r²SCAN gives Ca2La2MgTi3O12 (P1) (remark: signs depend on the cell's orientation) a second-harmonic generation coefficient d33 of -0.48 pm/V, a second-harmonic generation coefficient d16 of -0.44 pm/V, a second-harmonic generation coefficient d14 of 0.26 pm/V and a second-harmonic generation coefficient d12 of 0.06 pm/V.